Simulation summary

When ScRh₃Co₃P₄ (space group Pm, monoclinic) (-2.4% uniaxial deformation along [010]) is calculated with PET-OMat-S (machine-learned potential), the energy relative to the unstrained cell is 4.135 meV/atom and the uniaxial stress, positive in tension is -4.375 GPa. We ran MACE-MPA-0 (machine-learned potential) on Sc2MnS4Cl2 (space group I4/mmm) (+0.75% shear strain between [110] and [001]) and found that its energy relative to the unstrained cell is -2.167 meV/atom and its shear stress is 0.125 GPa. When δ3-MoN (+2% (0001) biaxial strain, out-of-plane dimension fixed) is calculated with BLYP (remark: doubtful: the average over energy may be far from the value at the Fermi level itself, and can even change the other way), the density of states within about 0.4 eV of the Fermi level is 0.404 states/eV per atom. We ran PET-MAD-S 1.6 (machine-learned potential) on CsGeFI₂ (space group Pm, monoclinic) and found that its lowest optical phonon at the zone centre (negative if imaginary) is 15.85 cm⁻¹.